Relaxed structures from a DFT study of CH2CH2I adsorbed on Mo(110) precovered with 10.7 CO per nm²

They can include metastable forms and reference structures, such as a clean host or a free molecule. Learned potentials proposed many of the starting structures, and made any amorphous part.

A slab (C14H4IMo64O12), relaxed in rev-vdW-DF2 with the first 32 atoms held:
95
Lattice="10.9074 0 0 -3.6358 10.2836 0 0 0 25" pbc="T T F"
Mo 0 0 6
Mo 2.727 0 6
Mo 5.454 0 6
Mo 8.181 0 6
Mo -0.909 2.571 6
Mo 1.818 2.571 6
Mo 4.545 2.571 6
Mo 7.272 2.571 6
Mo -1.818 5.142 6
Mo 0.909 5.142 6
Mo 3.636 5.142 6
Mo 6.363 5.142 6
Mo -2.727 7.713 6
Mo 0 7.713 6
Mo 2.727 7.713 6
Mo 5.454 7.713 6
Mo 0.909 1.285 8.226
Mo 3.636 1.285 8.226
Mo 6.363 1.285 8.226
Mo 9.089 1.285 8.226
Mo 0 3.856 8.226
Mo 2.727 3.856 8.226
Mo 5.454 3.856 8.226
Mo 8.181 3.856 8.226
Mo -0.909 6.427 8.226
Mo 1.818 6.427 8.226
Mo 4.545 6.427 8.226
Mo 7.272 6.427 8.226
Mo -1.818 8.998 8.226
Mo 0.909 8.998 8.226
Mo 3.636 8.998 8.226
Mo 6.363 8.998 8.226
Mo 4.56 2.573 10.413
Mo 6.355 5.152 10.45
Mo -0.006 7.723 10.412
Mo 2.72 7.704 10.405
Mo 2.728 0.004 10.457
Mo 5.464 -0.001 10.454
Mo 8.17 0.004 10.451
Mo -0.881 2.573 10.476
Mo 1.845 2.583 10.475
Mo 7.287 2.584 10.468
Mo 0.898 5.12 10.479
Mo 3.64 5.135 10.47
Mo 9.068 5.142 10.463
Mo -2.725 7.712 10.451
Mo 5.455 7.714 10.454
Mo 7.27 10.278 10.466
Mo 0.006 3.87 12.623
Mo 8.201 3.855 12.634
Mo 6.363 9.004 12.632
Mo 3.656 1.216 12.675
Mo 0.941 1.302 12.73
Mo 6.371 1.291 12.689
Mo 9.129 1.308 12.707
Mo 2.685 3.759 12.696
Mo 5.46 3.856 12.677
Mo -0.959 6.386 12.672
Mo 1.78 6.409 12.664
Mo 4.505 6.41 12.681
Mo 7.24 6.452 12.704
Mo -1.833 8.982 12.699
Mo 0.93 8.994 12.665
Mo 3.674 9.045 12.688
C -0.021 0.073 14.201
C 8.934 5.485 14.227
C 0.786 6.25 14.44
C 3.018 0.755 14.543
C 8.684 2.122 14.514
C 1.191 3.161 14.498
C 3.589 6.752 14.462
C 6.538 7.132 14.493
C 5.739 1.691 14.581
C 5.339 4.457 14.613
C -1.496 8.289 14.59
C 1.466 9.017 14.64
C 4.253 9.589 14.559
H 0.966 2.09 14.754
H 0.229 3.67 14.79
H 3.183 3.04 15.432
O 8.717 5.176 15.353
O 7.186 10.264 15.389
C 2.252 3.612 15.482
H 2.457 4.683 15.476
O 8.59 2.393 15.639
O 0.578 6.161 15.587
O 3.412 6.835 15.615
O 6.358 7.393 15.61
O 2.823 0.599 15.68
O 5.583 1.764 15.729
O -1.472 8.09 15.728
O 4.443 9.74 15.693
O 5.33 4.632 15.759
O 1.58 9.034 15.787
I 1.567 3.266 17.541

A slab (C14H4IMo64O12), relaxed in rev-vdW-DF2 with the first 32 atoms held:
95
Lattice="10.9074 0 0 -3.6358 10.2836 0 0 0 25" pbc="T T F"
Mo 0 0 6
Mo 2.727 0 6
Mo 5.454 0 6
Mo 8.181 0 6
Mo -0.909 2.571 6
Mo 1.818 2.571 6
Mo 4.545 2.571 6
Mo 7.272 2.571 6
Mo -1.818 5.142 6
Mo 0.909 5.142 6
Mo 3.636 5.142 6
Mo 6.363 5.142 6
Mo -2.727 7.713 6
Mo 0 7.713 6
Mo 2.727 7.713 6
Mo 5.454 7.713 6
Mo 0.909 1.285 8.226
Mo 3.636 1.285 8.226
Mo 6.363 1.285 8.226
Mo 9.089 1.285 8.226
Mo 0 3.856 8.226
Mo 2.727 3.856 8.226
Mo 5.454 3.856 8.226
Mo 8.181 3.856 8.226
Mo -0.909 6.427 8.226
Mo 1.818 6.427 8.226
Mo 4.545 6.427 8.226
Mo 7.272 6.427 8.226
Mo -1.818 8.998 8.226
Mo 0.909 8.998 8.226
Mo 3.636 8.998 8.226
Mo 6.363 8.998 8.226
Mo 5.461 0.012 10.434
Mo 7.274 2.584 10.428
Mo 6.369 5.139 10.432
Mo 9.073 5.152 10.432
Mo -0.005 7.715 10.427
Mo 4.545 10.279 10.442
Mo -0.898 2.585 10.465
Mo 1.84 2.554 10.451
Mo 4.546 2.564 10.457
Mo 0.902 5.13 10.461
Mo 3.654 5.154 10.482
Mo 2.714 7.717 10.485
Mo 5.447 7.689 10.483
Mo 8.177 7.71 10.459
Mo -3.629 10.276 10.452
Mo -0.911 10.278 10.453
Mo -0.01 3.88 12.607
Mo -0.868 6.404 12.648
Mo 0.841 8.998 12.643
Mo 6.346 1.198 12.685
Mo 0.905 1.286 12.677
Mo 3.644 1.278 12.705
Mo 9.072 1.294 12.681
Mo 2.728 3.851 12.683
Mo 5.452 3.852 12.663
Mo 8.182 3.862 12.683
Mo 4.525 6.426 12.701
Mo 7.274 6.436 12.69
Mo 1.844 6.459 12.67
Mo 3.596 8.942 12.654
Mo -1.813 9.002 12.712
Mo 6.348 8.997 12.688
C 8.222 1.933 14.425
C 0.078 2.026 14.378
C 1.831 4.501 14.367
C 5.493 9.602 14.42
C 2.872 1.738 14.527
C 7.611 4.553 14.514
C 6.928 7.183 14.53
C 3.218 7.354 14.458
C -2.506 9.617 14.524
C 5.627 1.081 14.588
C 4.799 3.974 14.572
H 2.1 7.1 14.566
H 3.147 8.499 14.573
C 0.281 9.055 14.598
C -0.95 6.374 14.697
O -0.109 2.337 15.489
O 1.509 4.704 15.477
O 8.072 2.029 15.577
O 5.227 9.695 15.556
O 5.476 1.034 15.736
O 2.69 1.847 15.669
O 4.637 3.951 15.722
O 7.488 4.671 15.664
O 6.902 7.351 15.684
O 0.11 9.071 15.743
O -2.678 9.791 15.661
O -0.981 6.343 15.847
C 3.801 6.894 15.78
H 4.841 7.176 15.927
H 3.652 5.832 15.956
I 2.793 7.819 17.488

A slab (C14H4IMo64O12), relaxed in rev-vdW-DF2 with the first 32 atoms held:
95
Lattice="10.9074 0 0 -3.6358 10.2836 0 0 0 25" pbc="T T F"
Mo 0 0 6
Mo 2.727 0 6
Mo 5.454 0 6
Mo 8.181 0 6
Mo -0.909 2.571 6
Mo 1.818 2.571 6
Mo 4.545 2.571 6
Mo 7.272 2.571 6
Mo -1.818 5.142 6
Mo 0.909 5.142 6
Mo 3.636 5.142 6
Mo 6.363 5.142 6
Mo -2.727 7.713 6
Mo 0 7.713 6
Mo 2.727 7.713 6
Mo 5.454 7.713 6
Mo 0.909 1.285 8.226
Mo 3.636 1.285 8.226
Mo 6.363 1.285 8.226
Mo 9.089 1.285 8.226
Mo 0 3.856 8.226
Mo 2.727 3.856 8.226
Mo 5.454 3.856 8.226
Mo 8.181 3.856 8.226
Mo -0.909 6.427 8.226
Mo 1.818 6.427 8.226
Mo 4.545 6.427 8.226
Mo 7.272 6.427 8.226
Mo -1.818 8.998 8.226
Mo 0.909 8.998 8.226
Mo 3.636 8.998 8.226
Mo 6.363 8.998 8.226
Mo 10.897 0.008 10.404
Mo 4.55 2.557 10.433
Mo 6.364 5.152 10.441
Mo 2.737 7.72 10.415
Mo 1.822 10.281 10.399
Mo 8.18 0.012 10.455
Mo -0.896 2.588 10.479
Mo 1.825 2.589 10.464
Mo 7.267 2.58 10.476
Mo 0.908 5.134 10.46
Mo 3.636 5.142 10.478
Mo 9.09 5.135 10.493
Mo -2.726 7.712 10.46
Mo 0.006 7.682 10.454
Mo 5.452 7.715 10.459
Mo -0.923 10.272 10.474
Mo -1.839 8.948 12.603
Mo 0.895 1.254 12.72
Mo 3.658 1.263 12.67
Mo 6.382 1.322 12.714
Mo 9.072 1.293 12.68
Mo 2.692 3.828 12.651
Mo -0.023 3.854 12.726
Mo 5.414 3.866 12.746
Mo 8.165 3.876 12.678
Mo -0.913 6.422 12.652
Mo 1.778 6.378 12.689
Mo 4.553 6.452 12.681
Mo 7.315 6.458 12.679
Mo 0.891 8.975 12.653
Mo 3.631 9.029 12.686
Mo 6.32 8.998 12.665
C 6.295 5.169 14.214
C 1.46 2.54 14.284
C 1.208 0.112 14.381
C 6.601 2.158 14.548
C 4.28 3.724 14.459
C 1.508 5.492 14.467
C 3.856 6.875 14.547
C -2.001 6.981 14.537
C 0.872 8.209 14.522
C 4.109 0.73 14.583
C 9.465 0.963 14.65
H 7.781 6.979 14.588
C 6.18 8.479 14.621
C 3.314 9.685 14.59
H -1.78 8.023 14.857
I 9.435 4.008 15.173
O 6.399 5.309 15.399
O 1.572 2.665 15.454
O -2.299 10.1 15.51
O 4.04 3.739 15.598
O 1.43 5.278 15.616
O 4.188 0.627 15.733
O 6.692 2.391 15.687
C -1.591 6.146 15.724
O 3.696 6.939 15.693
O 0.805 8.042 15.675
O 3.251 9.812 15.741
O 9.562 0.882 15.803
O 6.17 8.298 15.765
H -0.589 6.354 16.108
H 8.571 6.125 16.531

A slab (C14H4IMo64O12), relaxed in rev-vdW-DF2 with the first 32 atoms held:
95
Lattice="10.9074 0 0 -3.6358 10.2836 0 0 0 25" pbc="T T F"
Mo 0 0 6
Mo 2.727 0 6
Mo 5.454 0 6
Mo 8.181 0 6
Mo -0.909 2.571 6
Mo 1.818 2.571 6
Mo 4.545 2.571 6
Mo 7.272 2.571 6
Mo -1.818 5.142 6
Mo 0.909 5.142 6
Mo 3.636 5.142 6
Mo 6.363 5.142 6
Mo -2.727 7.713 6
Mo 0 7.713 6
Mo 2.727 7.713 6
Mo 5.454 7.713 6
Mo 0.909 1.285 8.226
Mo 3.636 1.285 8.226
Mo 6.363 1.285 8.226
Mo 9.089 1.285 8.226
Mo 0 3.856 8.226
Mo 2.727 3.856 8.226
Mo 5.454 3.856 8.226
Mo 8.181 3.856 8.226
Mo -0.909 6.427 8.226
Mo 1.818 6.427 8.226
Mo 4.545 6.427 8.226
Mo 7.272 6.427 8.226
Mo -1.818 8.998 8.226
Mo 0.909 8.998 8.226
Mo 3.636 8.998 8.226
Mo 6.363 8.998 8.226
Mo 4.557 2.578 10.444
Mo 7.289 2.57 10.431
Mo -1.8 5.141 10.445
Mo 0.92 5.141 10.438
Mo 6.382 5.118 10.446
Mo 2.691 7.715 10.437
Mo 5.423 7.69 10.43
Mo 4.542 10.282 10.447
Mo 5.446 0.004 10.471
Mo -0.896 2.563 10.451
Mo 1.823 2.558 10.472
Mo 3.641 5.151 10.458
Mo -2.719 7.717 10.46
Mo -0.004 7.719 10.491
Mo -0.922 10.269 10.451
Mo 7.268 10.272 10.465
Mo 7.256 6.433 12.613
Mo 1.817 6.483 12.64
Mo 4.544 6.477 12.569
Mo 0.937 1.273 12.701
Mo 6.373 1.266 12.697
Mo 9.097 1.289 12.684
Mo 8.168 3.835 12.699
Mo -0.018 3.873 12.7
Mo 2.712 3.91 12.694
Mo 5.448 3.88 12.688
Mo -0.895 6.437 12.689
Mo -1.793 8.914 12.73
Mo 0.896 9.037 12.669
Mo 3.679 9.021 12.664
Mo 6.394 9.035 12.695
Mo 3.665 1.324 12.754
C -0.676 10.226 14.224
C 4.601 4.768 14.314
C -0.963 4.306 14.432
C 1.804 4.559 14.386
C 6.523 6.931 14.43
C 3.439 2.333 14.522
C 7.218 4.104 14.477
C 7.082 9.673 14.486
C 8.613 1.65 14.63
C 0.55 1.994 14.567
C 4.377 9.049 14.571
C 5.877 1.047 14.656
C -1.436 7.309 14.728
H -2.043 8.232 14.845
H -2.153 6.515 14.989
I 1.627 7.847 15.078
O 4.372 5.162 15.396
O -0.774 10.1 15.409
O 1.631 4.738 15.533
O 7.026 4.164 15.627
O -1.139 4.427 15.585
O 6.315 7.022 15.573
O 7.267 9.77 15.636
O 0.526 2.161 15.713
O 3.41 2.52 15.669
O 4.537 9.088 15.724
O 5.73 0.905 15.796
O 8.533 1.728 15.78
C -0.412 7.302 15.818
H -0.219 6.312 16.24
H -0.562 8.059 16.596
